Calculated properties

HSE06 run on tetragonal Pd₂PtSn (P4/mmm) finished: elastic constant C13 = 140.2 GPa, elastic constant C33 = 256.4 GPa, elastic constant C44 = 81.83 GPa, Poisson's ratio from the Hill-averaged bulk and shear moduli = 0.334, isotropic aggregate VP = 4.486 km/s, transverse acoustic velocity vT in polycrystalline form = 2.241 km/s
HSE06 run on tetragonal Ga₄AlN₄As (I4̄m2) finished: lowest zone-centre optic mode frequency (negative when imaginary) = 78.00 cm^-1
PBEsol run on cubic ordered GaSb₀.₇₅P₀.₂₅ (P4̄3m), -4.5% uniaxial strain along [111] finished: lowest zone-centre optic mode frequency (negative when imaginary) = 52.27 cm^-1
r2SCAN0+SOC run on orthorhombic PbGe₂Si₅ (Pmm2) finished: volume = 22.4 Å3/atom